Relaxed structures from a DFT study of a Ge vacancy near the interface of SiO2 on relaxed Si0.25Ge0.75(001)

They can include metastable forms and reference structures, such as a clean host or a free molecule. Learned potentials proposed many of the starting structures, and made any amorphous part.

A periodic cell (Ge69H4O72Si66, charge -3, net moment 1 μB), relaxed in r2SCAN:
211
Lattice="11.2212 0 0 0 11.2212 0 0.0683 0.5976 30.4881" pbc="T T T"
O 10.59 5.209 0.24
O 0.442 0.014 0.274
Si 1.898 0.754 0.39
Ge 6.538 1.195 0.411
O 4.911 9.542 0.609
Si 6.594 6.574 0.698
Ge 1.666 7.346 0.66
Si 4.768 4.942 0.77
Si 10.305 10.452 0.825
Si 9.446 4.333 1.082
Si 5.773 8.6 1.682
Ge 8.537 0.53 1.908
Ge 5.662 3.013 1.899
Ge 2.914 5.797 2.06
Ge 0.12 8.674 2.062
Ge 8.226 5.947 2.297
Si 2.442 0.677 2.583
Ge 10.15 2.446 2.721
Ge 1.309 4.168 3.169
Ge 7.189 10.036 3.162
Ge 4.327 7.373 3.309
Ge 4.277 1.79 3.504
Ge 9.866 7.309 3.482
Ge 6.992 4.326 3.575
Ge 1.417 10.037 3.617
Ge 5.721 0.178 4.672
Ge 11.004 0.317 4.651
Si 8.662 3.057 4.652
Ge 0.114 5.756 4.707
Si 2.81 3.15 4.825
Ge 5.554 5.848 4.814
Si 2.954 8.677 4.815
Si 8.49 8.745 4.793
Ge 7.221 1.619 6.025
Ge 1.41 1.598 6.062
Si 9.891 4.44 6.135
Ge 1.492 7.237 6.117
Ge 7.095 7.261 6.109
Si 4.309 10.067 6.143
Si 4.188 4.457 6.217
Si 9.88 10.06 6.198
Ge 2.868 0.229 7.502
Ge 0.051 3.025 7.516
Ge 5.707 3.017 7.452
Ge 8.501 5.827 7.527
Ge 0.041 8.631 7.537
Ge 5.671 8.659 7.536
Ge 8.488 0.196 7.569
Ge 2.833 5.835 7.606
Ge 4.272 1.642 8.936
Ge 7.094 4.394 8.947
Ge 9.873 1.638 8.979
Ge 1.442 4.384 8.996
Ge 9.864 7.234 8.997
Ge 4.245 7.27 8.98
Ge 1.492 10.016 8.961
Ge 7.074 10.03 8.993
Ge 5.635 5.795 10.35
Ge 5.636 0.204 10.391
Si 2.886 3.027 10.359
Si 8.496 3.024 10.371
Ge 11.219 5.756 10.401
Si 2.871 8.641 10.394
Si 8.458 8.634 10.369
Ge 0.055 11.415 10.384
Si 4.232 4.405 11.742
Ge 1.461 7.184 11.738
Si 9.835 9.998 11.718
Ge 1.5 1.639 11.774
Ge 7.099 1.636 11.765
Si 9.839 4.357 11.79
Ge 7.051 7.22 11.751
Si 4.25 10.008 11.762
Ge 5.665 3.082 13.14
Ge 8.435 5.757 13.141
Ge 11.192 8.568 13.073
Ge 0.042 3.021 13.209
Ge 2.834 5.739 13.185
Ge 5.598 8.597 13.18
Ge 2.91 11.409 13.159
Ge 8.499 11.391 13.161
Ge 1.393 9.966 14.425
Ge 4.352 1.635 14.57
Ge 9.858 1.61 14.625
Ge 9.846 7.123 14.554
Ge 4.14 7.207 14.625
Ge 7.105 9.942 14.568
Ge 1.46 4.362 14.719
Ge 7.005 4.476 14.67
Si 8.514 8.55 15.948
Si 2.658 8.595 15.932
Si 2.883 2.881 16.042
Si 8.424 3.014 15.973
Ge 0.075 11.346 15.962
Ge 5.771 11.383 15.988
Ge 11.252 5.84 16.134
Ge 5.56 5.925 16.127
Ge 3.781 10.377 17.015
Si 2.041 0.855 17.109
Si 10.314 9.518 17.146
Si 7.222 1.555 17.349
Si 0.834 7.841 17.298
Si 4.269 4.296 17.37
Si 7.045 7.392 17.413
Ge 9.896 4.212 17.456
H 10.903 3.172 17.974
O 8.399 0.913 18.349
O 7.719 6.286 18.397
Si 5.543 2.664 18.529
O 3.309 5.068 18.516
O 6.462 8.538 18.468
H 3.975 10.041 18.492
O 9.893 9.954 18.694
O 1.861 0.772 18.78
O 4.372 1.589 18.974
O 1.022 7.685 18.962
Si 8.864 5.485 19.197
Si 8.983 11.074 19.419
O 0.88 5.168 19.622
Si 2.933 1.552 19.706
Si 2.375 4.588 19.745
O 2.277 3.006 19.848
O 9.931 6.581 19.77
O 6.179 3.164 19.942
Si 0.309 6.644 19.976
Si 6.628 9.128 19.964
O 7.686 10.343 20.073
O 8.135 4.817 20.498
O 5.186 9.656 20.524
O 9.91 0.595 20.551
Si 6.697 4.259 20.986
O 7.111 7.961 21.004
O 5.566 5.418 21.066
O 3.186 0.953 21.173
O 2.958 5.075 21.162
O 3.907 7.474 21.267
O 0.627 6.986 21.518
Si 4.186 5.941 21.707
Si 4.38 8.944 21.745
Si 10.538 11.421 22.003
O 3.099 9.799 22.216
O 10.104 9.879 22.198
O 0.934 11.455 22.186
O 6.88 3.496 22.387
Si 2.541 11.324 22.374
Si 6.907 7.942 22.615
O 5.487 8.692 22.93
O 9.888 1.145 23.138
Si 0.444 6.746 23.101
O 6.946 6.43 23.17
O 4.182 5.78 23.314
O 8.084 8.718 23.355
O 11.027 5.315 23.504
Si 9.639 9.056 23.498
O 10.614 7.809 23.68
O 3.07 0.639 23.803
O 1.87 6.925 23.824
Si 6.543 3.028 23.89
O 5.142 2.241 23.968
O 7.665 1.964 24.348
Si 9.269 1.84 24.465
Si 3.164 6.238 24.497
O 9.86 3.319 24.565
Si 7.171 5.865 24.684
Si 4.086 1.374 24.84
O 6.522 4.379 24.798
Si 10.137 4.875 24.794
O 9.718 9.927 24.809
O 8.763 5.727 24.896
O 2.756 4.945 25.355
O 3.897 7.341 25.403
O 3.216 2.399 25.72
O 6.501 6.944 25.69
O 9.619 1.029 25.818
O 4.849 11.575 25.843
O 0.598 10.803 26.099
Si 10.2 10.757 26.072
O 10.952 5.082 26.159
Si 5.158 7.568 26.398
Si 3.179 3.834 26.452
O 5.225 9.147 26.712
O 4.589 4.211 27.123
Si 4.56 10.578 27.118
O 2.944 10.504 27.224
O 9.645 10.012 27.389
Si 1.437 10.981 27.49
O 2.108 3.759 27.621
Si 10.713 5.038 27.768
O 4.929 6.747 27.759
O 1.225 1.306 27.9
O 9.204 5.551 28.053
O 10.93 3.517 28.337
O 6.745 4.852 28.304
Si 5.176 5.214 28.258
O 0.564 6.058 28.424
Si 1.165 2.804 28.513
O 5.16 11.062 28.536
O 0.747 9.988 28.561
Si 10.395 9.597 28.782
Si 7.988 5.484 29.132
O 10.324 8.04 29.179
H 7.019 2.447 29.572
O 4.46 5.07 29.685
O 7.465 6.927 29.703
Si 0.156 6.907 29.776
O 9.692 10.478 29.919
O 1.695 2.749 30.033
O 3.229 0.632 30.063
Si 4.835 11.455 30.134
O 8.446 4.51 30.338
H 2.631 8.927 30.395

A periodic cell (Ge69H4O72Si66, charge -3, net moment 1 μB), relaxed in r2SCAN:
211
Lattice="11.2212 0 0 0 11.2212 0 0.0683 0.5976 30.4881" pbc="T T T"
O 3.358 0.066 0.444
O 10.92 0.714 0.43
Ge 1.714 7.418 0.518
Ge 6.593 1.147 0.577
O 5.139 9.328 0.604
Si 9.877 4.061 0.701
Si 4.857 4.85 0.732
Si 6.807 6.342 0.732
Si 10.049 10.59 0.804
Si 0.329 2.149 1.153
Si 5.872 8.358 1.734
Si 2.492 0.648 1.8
Ge 2.919 5.757 1.886
Ge 0.114 8.762 1.882
Ge 5.659 2.953 1.965
Ge 8.313 0.225 2.111
Ge 8.546 5.512 2.172
Ge 1.35 4.104 2.997
Ge 4.133 1.591 3.303
Ge 9.979 1.695 3.271
Ge 4.327 7.22 3.266
Ge 9.92 7.218 3.286
Ge 7.055 9.787 3.314
Ge 1.599 10.092 3.275
Ge 7.103 4.178 3.548
Ge 0.113 5.667 4.57
Ge 5.587 11.288 4.637
Ge 0.018 0.12 4.699
Si 2.803 3.023 4.674
Si 8.518 8.534 4.743
Si 2.938 8.624 4.674
Si 8.586 2.889 4.845
Ge 5.629 5.716 4.751
Ge 1.496 7.15 5.992
Ge 7.079 1.47 6.066
Ge 1.453 1.575 6.071
Si 4.197 4.324 6.098
Si 9.912 4.376 6.104
Ge 7.099 7.14 6.108
Si 9.882 9.926 6.103
Si 4.246 9.954 6.117
Ge 5.641 2.926 7.46
Ge 0.052 2.972 7.504
Ge 8.503 5.728 7.523
Ge 2.857 5.75 7.48
Ge 0.061 8.53 7.471
Ge 5.658 8.571 7.493
Ge 8.482 11.301 7.498
Ge 2.856 11.362 7.499
Ge 9.847 1.551 8.916
Ge 1.471 4.344 8.944
Ge 7.073 4.305 8.929
Ge 4.236 7.168 8.92
Ge 1.467 9.932 8.939
Ge 4.241 1.558 8.95
Ge 9.862 7.17 8.961
Ge 7.077 9.936 8.951
Si 8.485 2.94 10.338
Si 2.871 2.977 10.35
Ge 5.626 5.727 10.33
Si 2.875 8.557 10.348
Ge 0.024 11.349 10.348
Ge 0.025 5.716 10.365
Si 8.455 8.569 10.352
Ge 5.658 11.353 10.367
Ge 1.465 1.585 11.733
Si 4.228 4.344 11.738
Si 9.833 4.314 11.732
Ge 1.467 7.142 11.734
Ge 7.043 7.165 11.727
Si 4.247 9.937 11.716
Si 9.823 9.944 11.709
Ge 7.093 1.581 11.764
Ge 5.666 3.04 13.147
Ge 8.436 5.71 13.111
Ge 11.188 8.529 13.074
Ge 2.913 11.373 13.087
Ge 11.249 2.985 13.174
Ge 2.842 5.698 13.183
Ge 5.6 8.559 13.166
Ge 8.499 11.347 13.163
Ge 1.404 9.956 14.396
Ge 4.33 1.583 14.552
Ge 9.854 1.589 14.621
Ge 9.825 7.085 14.555
Ge 4.15 7.175 14.625
Ge 7.089 9.918 14.581
Ge 1.449 4.322 14.702
Ge 7.009 4.456 14.674
Si 2.662 8.585 15.908
Si 2.888 2.86 16.027
Si 8.417 3.003 15.968
Si 8.508 8.521 15.95
Ge 0.097 11.336 15.956
Ge 5.773 11.387 16.004
Ge 11.236 5.809 16.124
Ge 5.585 5.91 16.136
Ge 3.781 10.363 17.021
Si 2.058 0.858 17.136
Si 10.314 9.503 17.115
Si 4.276 4.274 17.336
Si 0.827 7.823 17.25
Si 7.238 1.552 17.36
Ge 9.893 4.186 17.471
Si 7.051 7.403 17.466
H 10.896 3.145 17.999
O 8.502 0.98 18.312
O 7.725 6.277 18.432
Si 5.548 2.669 18.514
O 3.332 5.123 18.454
H 3.973 9.994 18.493
O 6.513 8.54 18.561
O 9.899 9.952 18.666
O 1.889 0.827 18.812
O 1.029 7.688 18.915
O 4.422 1.567 19.021
Si 8.873 5.473 19.23
Si 9.041 11.121 19.38
O 0.917 5.179 19.604
Si 2.974 1.597 19.735
Si 2.437 4.657 19.713
O 9.955 6.563 19.791
O 2.381 3.077 19.856
O 6.138 3.291 19.901
Si 0.339 6.654 19.948
Si 6.678 9.223 20.017
O 7.708 10.463 20.043
O 9.993 0.619 20.508
O 8.142 4.829 20.552
O 5.226 9.743 20.565
Si 6.657 4.34 20.984
O 3.009 5.21 21.113
O 5.605 5.569 21.078
O 7.221 8.16 21.138
O 3.168 1.045 21.235
O 3.964 7.597 21.41
O 0.707 7.032 21.476
Si 4.217 6.041 21.746
Si 4.433 9.082 21.824
Si 10.541 11.462 21.99
O 10.103 9.917 22.18
O 3.128 9.908 22.279
O 0.924 11.521 22.266
O 6.682 3.569 22.395
Si 2.537 11.417 22.442
Si 6.971 8.159 22.741
Si 0.454 6.739 23.037
O 5.551 8.924 23.017
O 9.797 1.186 23.073
O 6.925 6.628 23.239
O 10.98 5.305 23.34
O 4.162 5.788 23.347
Si 9.74 9.12 23.529
O 10.584 7.774 23.59
O 8.144 8.895 23.563
O 3.046 0.717 23.888
Si 6.436 3.148 23.928
O 1.835 6.885 23.861
O 5.052 2.364 24.177
O 7.579 2.072 24.29
Si 9.173 1.898 24.386
O 9.817 3.353 24.525
Si 3.16 6.255 24.543
Si 10.115 4.917 24.663
Si 7.164 5.993 24.716
O 6.494 4.517 24.806
O 10.183 9.962 24.797
O 8.76 5.787 24.85
Si 3.999 1.439 24.992
O 3.904 7.388 25.424
O 2.785 4.99 25.46
O 9.439 1.033 25.72
O 6.516 7.066 25.762
O 3.065 2.423 25.868
O 11.022 5.179 25.96
O 4.735 11.629 26.022
Si 10.247 10.906 26.077
O 0.573 11.275 26.342
Si 5.131 7.62 26.467
Si 3.189 3.877 26.564
O 5.104 9.185 26.912
O 4.69 4.149 27.083
O 9.636 10.109 27.34
Si 4.441 10.636 27.306
O 2.83 10.562 27.415
Si 10.784 5.186 27.56
Si 1.411 11.247 27.734
O 4.941 6.693 27.773
O 2.275 3.929 27.871
O 9.271 5.687 27.862
O 10.996 3.678 28.145
O 6.867 4.827 28.178
Si 5.289 5.156 28.202
O 0.611 6.271 28.163
O 1.455 1.517 28.31
Si 1.187 3.063 28.709
O 0.628 10.266 28.75
Si 10.304 9.75 28.783
O 4.952 11.168 28.758
Si 8.126 5.449 28.988
O 10.328 8.178 29.105
Si 0.228 7.053 29.558
O 4.647 4.932 29.656
O 7.56 6.824 29.676
H 7.298 2.236 29.763
O 9.489 10.579 29.889
O 8.698 4.4 30.078
O 1.316 3.281 30.284
H 2.756 8.991 30.344
Si 4.911 11.389 30.42
O 10.762 5.919 30.475

A periodic cell (Ge69H4O72Si66, charge -2), relaxed in r2SCAN:
211
Lattice="11.2212 0 0 0 11.2212 0 0.0683 0.5976 30.4881" pbc="T T T"
O 11.047 0.369 0.283
O 3.469 0.056 0.388
Si 0.713 1.742 0.388
Ge 1.736 7.405 0.492
O 5.23 9.315 0.548
Ge 6.676 1.147 0.553
O 10.894 2.993 0.636
Si 9.847 4.235 0.656
Si 6.851 6.359 0.74
Si 4.883 4.877 0.751
Si 10.039 10.407 0.83
Si 2.588 0.654 1.696
Si 5.928 8.387 1.736
Ge 5.705 2.961 1.937
Ge 2.928 5.766 1.93
Ge 0.123 8.671 1.913
Ge 8.413 0.299 2.127
Ge 8.56 5.515 2.225
Ge 1.316 4.133 3.107
Ge 4.333 7.29 3.242
Ge 1.55 10.154 3.232
Ge 4.132 1.675 3.289
Ge 10.01 1.877 3.299
Ge 7.099 9.853 3.288
Ge 9.94 7.201 3.359
Ge 7.096 4.177 3.578
Ge 5.582 0.105 4.617
Si 2.933 8.702 4.647
Ge 11.216 0.212 4.681
Si 2.82 3.088 4.716
Ge 0.137 5.694 4.67
Ge 5.624 5.767 4.735
Si 8.521 8.578 4.747
Si 8.553 2.893 4.913
Ge 1.498 7.228 6.014
Ge 7.039 1.508 6.107
Ge 1.471 1.607 6.077
Si 4.221 4.372 6.122
Si 9.892 4.399 6.148
Ge 7.102 7.177 6.105
Si 4.244 10.002 6.109
Si 9.894 9.977 6.095
Ge 2.862 0.178 7.508
Ge 0.056 2.993 7.516
Ge 5.634 2.968 7.497
Ge 2.861 5.805 7.49
Ge 8.496 5.769 7.541
Ge 0.061 8.588 7.486
Ge 5.654 8.607 7.486
Ge 8.476 11.332 7.506
Ge 9.856 1.579 8.932
Ge 7.08 4.338 8.948
Ge 1.467 4.38 8.945
Ge 4.244 7.211 8.936
Ge 4.231 1.598 8.967
Ge 9.861 7.211 8.964
Ge 1.471 9.972 8.95
Ge 7.073 9.962 8.956
Si 8.495 2.97 10.349
Ge 5.628 5.757 10.338
Si 2.863 3.013 10.359
Ge 11.237 5.743 10.365
Si 2.873 8.595 10.359
Si 8.453 8.596 10.358
Ge 0.034 11.377 10.367
Ge 5.652 11.385 10.367
Si 4.225 4.379 11.741
Ge 1.464 7.162 11.73
Ge 7.044 7.186 11.737
Si 4.251 9.972 11.731
Si 9.819 9.972 11.713
Ge 1.472 1.62 11.755
Ge 7.099 1.604 11.759
Si 9.843 4.33 11.75
Ge 5.666 3.058 13.135
Ge 8.435 5.725 13.118
Ge 11.19 8.55 13.066
Ge 2.909 11.395 13.124
Ge 0.034 3.008 13.199
Ge 2.834 5.723 13.188
Ge 5.598 8.574 13.166
Ge 8.495 11.371 13.166
Ge 1.394 9.966 14.406
Ge 9.837 7.096 14.538
Ge 4.341 1.618 14.56
Ge 9.851 1.606 14.627
Ge 4.146 7.194 14.624
Ge 7.091 9.924 14.563
Ge 1.453 4.346 14.718
Ge 7.008 4.461 14.665
Si 8.506 8.529 15.929
Si 2.663 8.6 15.912
Si 2.889 2.88 16.046
Si 8.428 3.018 15.985
Ge 0.087 11.351 15.956
Ge 5.757 11.372 15.982
Ge 11.24 5.823 16.13
Ge 5.57 5.919 16.135
Ge 3.771 10.376 17.026
Si 2.045 0.868 17.132
Si 10.306 9.514 17.112
Si 7.211 1.548 17.337
Si 0.831 7.839 17.256
Si 4.273 4.3 17.392
Si 7.057 7.386 17.432
Ge 9.892 4.217 17.494
H 10.91 3.176 17.99
O 8.399 0.895 18.309
O 7.739 6.291 18.421
O 3.32 5.084 18.533
O 6.47 8.537 18.475
H 3.975 10.024 18.497
Si 5.557 2.67 18.551
O 9.873 9.929 18.66
O 1.869 0.822 18.801
O 1.019 7.712 18.913
O 4.38 1.611 19.012
Si 8.875 5.504 19.254
Si 8.986 11.067 19.39
Si 2.939 1.592 19.742
O 0.898 5.223 19.66
Si 2.393 4.638 19.784
O 9.947 6.604 19.812
O 2.302 3.054 19.894
O 6.245 3.171 19.936
Si 0.331 6.709 19.98
Si 6.627 9.137 19.971
O 7.683 10.358 20.063
O 9.948 0.598 20.485
O 5.175 9.646 20.523
O 8.134 4.852 20.559
Si 6.699 4.255 21.024
O 7.125 7.987 21.023
O 5.542 5.384 21.104
O 3.184 0.992 21.21
O 2.951 5.158 21.197
O 0.694 7.171 21.485
O 3.993 7.492 21.489
Si 4.206 5.926 21.825
Si 4.437 9.005 21.829
Si 10.547 11.461 21.959
O 10.061 9.939 22.182
O 0.94 11.46 22.204
O 3.145 9.853 22.283
O 6.834 3.483 22.426
Si 2.55 11.366 22.421
Si 6.942 7.988 22.637
O 9.883 1.234 23.041
O 5.607 8.876 22.973
Si 0.514 6.875 23.062
O 6.802 6.481 23.191
O 10.947 5.484 23.299
O 4.165 5.643 23.422
O 8.215 8.576 23.383
Si 9.705 9.121 23.518
O 10.829 8.012 23.75
O 1.921 6.874 23.833
O 3.056 0.701 23.854
Si 6.546 3.053 23.955
O 5.157 2.255 24.122
Si 9.306 1.949 24.374
O 7.693 1.996 24.377
O 9.825 3.457 24.37
Si 10.115 5.007 24.607
Si 3.179 6.214 24.591
Si 7.149 5.933 24.688
O 6.57 4.423 24.836
O 8.755 5.86 24.8
O 9.661 10.068 24.787
Si 4.039 1.416 24.941
O 3.939 7.375 25.416
O 2.735 5.027 25.581
O 9.789 1.207 25.727
O 6.527 7.009 25.735
O 3.144 2.465 25.772
O 11.015 5.207 25.919
Si 10.211 10.895 26.027
O 4.722 11.601 25.996
O 0.602 10.776 26.129
Si 5.171 7.602 26.45
Si 3.209 3.851 26.594
O 5.2 9.17 26.864
O 4.7 4.168 27.107
Si 4.48 10.584 27.263
O 9.564 10.271 27.366
O 2.875 10.394 27.376
Si 10.804 5.135 27.522
Si 1.407 11.02 27.528
O 1.353 1.375 27.815
O 9.3 5.654 27.849
O 4.965 6.714 27.78
O 2.324 3.746 27.929
O 11.012 3.604 28.037
O 6.873 4.85 28.193
Si 5.295 5.179 28.22
O 0.664 6.152 28.182
Si 1.142 2.809 28.557
Si 10.277 9.738 28.729
O 0.607 10.247 28.696
O 4.991 11.15 28.701
O 10.372 8.142 28.868
Si 8.14 5.482 28.969
Si 0.258 7.085 29.471
H 7.355 2.282 29.744
O 4.647 4.971 29.672
O 7.599 6.857 29.677
O 9.443 10.37 29.946
O 8.709 4.447 30.081
H 2.754 9.042 30.38
Si 5.02 11.372 30.357
O 10.697 6.095 30.482

A periodic cell (Ge69H4O72Si66, charge -2), relaxed in r2SCAN:
211
Lattice="11.2212 0 0 0 11.2212 0 0.0683 0.5976 30.4881" pbc="T T T"
O 10.93 0.707 0.435
O 3.369 0.069 0.451
Ge 1.72 7.418 0.511
Ge 6.601 1.149 0.574
O 5.147 9.332 0.607
Si 9.886 4.062 0.698
Si 4.864 4.851 0.731
Si 6.816 6.343 0.731
Si 10.054 10.585 0.802
Si 0.337 2.145 1.142
Si 5.881 8.36 1.731
Si 2.504 0.65 1.802
Ge 2.926 5.761 1.883
Ge 0.122 8.759 1.88
Ge 5.669 2.955 1.963
Ge 8.321 0.228 2.108
Ge 8.555 5.513 2.174
Ge 1.361 4.107 2.996
Ge 4.146 1.596 3.307
Ge 9.986 1.698 3.268
Ge 4.334 7.223 3.262
Ge 9.929 7.22 3.287
Ge 7.066 9.79 3.312
Ge 1.605 10.092 3.274
Ge 7.111 4.18 3.549
Ge 0.124 5.669 4.568
Ge 5.6 11.289 4.638
Ge 0.025 0.123 4.696
Si 2.814 3.03 4.675
Ge 5.635 5.721 4.747
Si 8.528 8.538 4.742
Si 2.947 8.627 4.671
Si 8.596 2.891 4.843
Ge 1.508 7.152 5.991
Ge 7.095 1.471 6.067
Ge 1.463 1.577 6.065
Si 4.208 4.33 6.1
Si 9.922 4.378 6.102
Ge 7.107 7.144 6.104
Si 9.892 9.929 6.104
Si 4.256 9.958 6.115
Ge 5.654 2.929 7.454
Ge 0.065 2.973 7.501
Ge 8.512 5.732 7.515
Ge 2.868 5.755 7.488
Ge 0.073 8.532 7.467
Ge 5.668 8.576 7.493
Ge 8.498 11.304 7.509
Ge 2.867 11.366 7.492
Ge 4.252 1.563 8.941
Ge 9.871 1.556 8.925
Ge 1.479 4.344 8.944
Ge 7.085 4.307 8.921
Ge 4.25 7.177 8.927
Ge 1.479 9.935 8.931
Ge 9.871 7.172 8.952
Ge 7.086 9.938 8.954
Si 8.498 2.945 10.334
Si 2.885 2.979 10.344
Ge 5.642 5.729 10.324
Si 2.882 8.566 10.349
Si 8.47 8.569 10.347
Ge 0.031 5.716 10.357
Ge 0.049 11.347 10.353
Ge 5.665 11.359 10.36
Ge 1.493 1.588 11.742
Si 9.849 4.309 11.733
Si 4.239 4.352 11.728
Ge 1.472 7.14 11.726
Ge 7.056 7.165 11.725
Si 4.263 9.946 11.72
Si 9.833 9.946 11.704
Ge 7.11 1.581 11.753
Ge 5.679 3.039 13.129
Ge 8.453 5.713 13.105
Ge 11.2 8.531 13.067
Ge 2.926 11.368 13.118
Ge 0.044 2.984 13.174
Ge 2.85 5.7 13.176
Ge 5.612 8.557 13.159
Ge 8.508 11.347 13.157
Ge 1.409 9.948 14.404
Ge 4.356 1.594 14.55
Ge 9.841 7.084 14.543
Ge 9.865 1.587 14.612
Ge 7.024 4.457 14.645
Ge 4.159 7.176 14.614
Ge 7.102 9.91 14.566
Ge 1.455 4.327 14.697
Si 8.512 8.519 15.945
Si 2.677 8.582 15.908
Si 2.889 2.854 16.016
Si 8.441 3.013 15.957
Ge 0.104 11.338 15.952
Ge 5.778 11.366 15.989
Ge 11.252 5.81 16.125
Ge 5.596 5.915 16.123
Ge 3.79 10.357 17.024
Si 2.063 0.85 17.134
Si 10.319 9.511 17.117
Si 7.238 1.562 17.336
Si 4.284 4.278 17.329
Si 0.844 7.829 17.258
Ge 9.902 4.195 17.477
Si 7.064 7.386 17.466
H 10.917 3.149 17.966
O 8.466 0.942 18.283
O 7.742 6.263 18.425
Si 5.554 2.671 18.529
O 3.348 5.099 18.454
O 6.504 8.522 18.541
H 3.992 9.996 18.493
O 9.892 9.949 18.661
O 1.899 0.811 18.804
O 1.03 7.698 18.916
O 4.422 1.575 19.019
Si 8.884 5.471 19.245
Si 9.019 11.108 19.377
O 0.929 5.189 19.582
Si 2.972 1.59 19.737
Si 2.438 4.646 19.713
O 2.364 3.066 19.831
O 9.966 6.566 19.788
O 6.158 3.293 19.901
Si 0.349 6.657 19.954
Si 6.66 9.2 20.007
O 7.685 10.446 20.024
O 9.966 0.62 20.494
O 5.206 9.719 20.542
O 8.147 4.831 20.56
Si 6.661 4.342 20.998
O 3.016 5.186 21.11
O 5.601 5.563 21.072
O 7.208 8.14 21.122
O 3.171 1.045 21.233
O 3.948 7.583 21.404
O 0.722 7.025 21.476
Si 4.214 6.031 21.75
Si 4.418 9.07 21.815
Si 10.53 11.467 21.979
O 10.095 9.922 22.166
O 0.918 11.528 22.239
O 3.117 9.905 22.264
O 6.683 3.563 22.399
Si 2.529 11.415 22.439
Si 6.964 8.148 22.73
Si 0.459 6.742 23.042
O 5.544 8.917 22.999
O 9.79 1.191 23.061
O 6.918 6.619 23.233
O 10.983 5.309 23.337
O 4.159 5.781 23.348
O 8.14 8.89 23.539
Si 9.735 9.123 23.518
O 10.587 7.782 23.575
O 3.039 0.713 23.883
Si 6.436 3.142 23.936
O 1.84 6.889 23.863
O 5.049 2.358 24.171
O 7.579 2.067 24.293
Si 9.174 1.899 24.384
O 9.815 3.356 24.511
Si 3.162 6.255 24.549
Si 10.116 4.918 24.66
Si 7.165 5.991 24.715
O 6.495 4.514 24.807
O 8.761 5.79 24.842
O 10.168 9.966 24.786
Si 3.995 1.434 24.99
O 3.912 7.389 25.422
O 2.786 4.99 25.463
O 9.452 1.038 25.716
O 6.521 7.067 25.758
O 3.064 2.422 25.863
O 11.022 5.176 25.958
O 4.732 11.624 26.017
Si 10.249 10.903 26.073
O 0.578 11.259 26.334
Si 5.138 7.62 26.468
Si 3.192 3.874 26.564
O 5.11 9.184 26.913
O 4.693 4.145 27.084
O 9.637 10.107 27.336
Si 4.444 10.633 27.305
O 2.834 10.557 27.418
Si 10.786 5.184 27.558
Si 1.412 11.239 27.729
O 4.947 6.69 27.772
O 2.278 3.925 27.87
O 9.275 5.686 27.862
O 10.998 3.677 28.146
O 6.871 4.823 28.183
Si 5.293 5.153 28.202
O 0.614 6.268 28.161
O 1.45 1.511 28.302
Si 1.189 3.057 28.702
O 0.629 10.262 28.748
Si 10.305 9.747 28.779
O 4.955 11.169 28.758
Si 8.131 5.447 28.987
O 10.33 8.176 29.107
Si 0.232 7.052 29.554
O 4.652 4.933 29.658
O 7.568 6.823 29.678
H 7.311 2.242 29.765
O 9.493 10.575 29.889
O 8.706 4.401 30.081
O 1.322 3.273 30.279
H 2.763 8.997 30.349
Si 4.918 11.39 30.417
O 10.774 5.92 30.48
